Simulation summary

K2PdBr6 (space group Fm-3m) by r2SCAN with spin-orbit coupling => band gap with spin-orbit coupling in r2SCAN 0.54 eV